First-principles data

Within r²SCAN + spin-orbit coupling, monoclinic RhSi₃P₃ [P2₁, No. 4] is found to have an undoped electrical conductivity over relaxation time along the best-conducting direction at 600 K of 3.2e-05 ×10¹⁸ per Ω m s, a σ_2/τ (undoped, 600 K) of 1.2e-05 ×10¹⁸ per Ω m s and an undoped σ/τ along the least conducting axis at 600 K of 5.7e-06 ×10¹⁸ per Ω m s. Within DFT-r2SCAN, Na3UNp2N6 [C2/m] is found to have an energy above the convex hull of 22 meV atom⁻¹. Within HSE06 + spin-orbit coupling, trigonal intermetallic CaMg₅Bi₄ [P3̄m1, No. 164] is found to have a S (undoped, τ ∝ 1/DOS, 600 K) of 7 uV/K and a S (undoped, τ ∝ 1/DOS, 900 K) of -13 uV/K. hexagonal intermetallic CaMn₂Al₉ [P6/mmm, No. 191] was studied in r²SCAN + spin-orbit coupling, where its m_orb(Mn) for M ∥ c equals 0.013 μB and its orbital moment μ_L of Mn with magnetisation parallel to [120] equals 0.021 μB. triclinic Na₂Co(SeO₄)₂·2H₂O [P1̄, No. 2] (T/K = 300) was studied in r²SCAN+U, where its heat-capacity-weighted phonon–phonon linewidth in per cent of frequency equals 3.9. Cr on Zr's site in amorphous ZrO2 was studied in DFT-HSE06 (remark: this method failed its lab check; a learned potential made the glass), where its σ[ε(0/-1)] over sites, level referenced to the VBM equals 0.27 eV and its σ[ε(-1/-2)] over sites, level referenced to the VBM equals 0.43 eV. Within DD-RSH-CAM, Te vacancy in Ag2GeTeS2 [Imm2] is found to have a (−/2−) charge transition level above the VBM of 1.14 eV and a (−/2−) charge transition level below the CBM of 0.13 eV. tetragonal YbHgF₄ (ytterbium mercury fluoride) [P4/mmm, No. 123] was studied in DFT-r2SCAN, where its V_zz at the Hg nucleus equals -8.72 ×10²¹ V/m², its Hg quadrupolar asymmetry parameter η_Q equals 0.00, its absolute value of the nuclear quadrupole coupling constant of mercury equals 81.6 MHz and its position of the highest-frequency peak in the mercury NQR spectrum equals 40.8 MHz.